Simulation summary

TiWO5 (Pmn2_1) / optB88-vdW / DOS near E_F (about ±0.4 eV): 0.004 states/eV per atom
TaWMo2S8 (Pmm2), point defect Ta_Mo^0 (site 1 of 2), 24-atom cell / PBE+D3(BJ) (remark: doubtful) / DOS near E_F (about ±0.4 eV): 0.339 states/eV per atom
Pb2GeSi5 (Cmm2) / PBE / DOS near E_F (about ±0.4 eV): 0.112 states/eV per atom
MnFeCo3Ni3 (P-4m2) / WC / DOS near E_F (about ±0.4 eV): 1.238 states/eV per atom / spin polarisation of the electronic states near the Fermi level: 1.63 % / highest spin magnetic moment among all atomic sites: 2.643 Bohr magnetons
In3NAs2 (P3m1) / LDA / DOS near E_F (about ±0.4 eV): 0.137 states/eV per atom
IrPt7 (Cmmm), point defect In_Ir, 1 in 4 / r²SCAN / DOS near E_F (about ±0.4 eV): 1.297 states/eV per atom
WTe2 (Pmn21), neutral Te vacancy (site 1 of 4), 24-atom cell / PBE+D3(BJ) / DOS near E_F (about ±0.4 eV): 0.339 states/eV per atom
NbMoS4 (R3m), point defect V_Nb^0, 24-atom cell / GFN1-xTB (tight binding) / DOS near E_F (about ±0.4 eV): 0.489 states/eV per atom
TaNb3 (Fm-3m), point defect V_Ta^0, 32-atom cell / r²SCAN / DOS near E_F (about ±0.4 eV): 1.185 states/eV per atom
NbWCN (Pmm2), Bi substituting for W, 12.5% Bi / LDA / DOS near E_F (about ±0.4 eV): 0.207 states/eV per atom
ZrCuSi2 (P4/nmm), point defect Hf_Zr, 12.5% Hf / r²SCAN / DOS near E_F (about ±0.4 eV): 0.369 states/eV per atom
WMoSi4 (Cmme), point defect Mo_W^0, 36-atom cell / PBE / DOS near E_F (about ±0.4 eV): 0.118 states/eV per atom
Ti2Ta2C3 (R3m) / PBEsol (remark: doubtful: the average over energy may be far from the value at the Fermi level itself, and can even change the other way) / DOS near E_F (about ±0.4 eV): 0.594 states/eV per atom
TiSnSe4, sheet / RPBE / DOS near E_F (about ±0.4 eV): 0.268 states/eV per atom
rutile-type iridium dioxide / BLYP / DOS near E_F (about ±0.4 eV): 0.494 states/eV per atom
IrPtSi2 (Pmn21) / LDA / DOS near E_F (about ±0.4 eV): 0.147 states/eV per atom / isotropic shear modulus μ (Hill approximation): 108.5 GPa / E_VRH: 281.4 GPa / Voigt-Reuss-Hill Poisson ratio ν_VRH: 0.296 / isotropic aggregate V_P: 5.406 km s⁻¹ / polycrystalline shear wave velocity: 2.908 km s⁻¹
GaAlNAs (P3m1), point defect V_As^0 (next to 3 Al and 1 Ga), 32-atom cell / r²SCAN / DOS near E_F (about ±0.4 eV): 0.122 states/eV per atom
B2 IrAl, point defect V_Al^0, 32-atom cell / AM05 (remark: doubtful) / DOS near E_F (about ±0.4 eV): 0.134 states/eV per atom
alpha-zirconium monosilicide, point defect W_Zr, 6.25% W / PBEsol / DOS near E_F (about ±0.4 eV): 0.340 states/eV per atom
Hf8N5 (P-4m2), point defect V_Hf^0 (site 2 of 4), 26-atom cell / AM05 / DOS near E_F (about ±0.4 eV): 0.441 states/eV per atom
Ta2NbC3 (Immm) / PBE / DOS near E_F (about ±0.4 eV): 0.339 states/eV per atom
WSiC2 (R3m), point defect P_C (3-fold site), 12.5% P / LDA / DOS near E_F (about ±0.4 eV): 0.454 states/eV per atom
LiPt2 (Fd-3m), Bi substituting for Li, 25% Bi / PBEsol / DOS near E_F (about ±0.4 eV): 0.489 states/eV per atom
WMoTe4, sheet / PBE / DOS near E_F (about ±0.4 eV): 0.248 states/eV per atom
W4GeSi7 (Amm2), point defect V_Si^0 (site 5 of 5), 24-atom cell / PBE / DOS near E_F (about ±0.4 eV): 0.327 states/eV per atom
Sn6Ge5Si (P1), point defect H_i^0, 24-atom cell / r2SCAN+rVV10 (remark: doubtful) / DOS near E_F (about ±0.4 eV): 0.141 states/eV per atom
SnGe2 (Cm) / LDA / DOS near E_F (about ±0.4 eV): 0.098 states/eV per atom
MoW2Fe3Ge2 (Pmmm) / PBEsol / DOS near E_F (about ±0.4 eV): 0.845 states/eV per atom / spin polarisation of the electronic states near the Fermi level: -22.82 % / highest spin magnetic moment among all atomic sites: 2.384 Bohr magnetons
WMoO2S2 (P-6m2) / optB86b-vdW+U / DOS near E_F (about ±0.4 eV): 0.158 states/eV per atom
PtPd2NiSi4 (P4mm), point defect Sb_Si (next to 4 Ni, 1 Pd, 1 Pt and 4 Si), under -2.4% of biaxial strain in the (001) plane, 25% Sb / PBEsol / DOS near E_F (about ±0.4 eV): 0.395 states/eV per atom
TaWS2Se2 (P3m1), point defect F_i^0, 24-atom cell / PBE+D3(BJ) (remark: doubtful) / DOS near E_F (about ±0.4 eV): 0.337 states/eV per atom
delta-Al3Ni2, point defect V_Ni^0, 30-atom cell / PBEsol / DOS near E_F (about ±0.4 eV): 0.321 states/eV per atom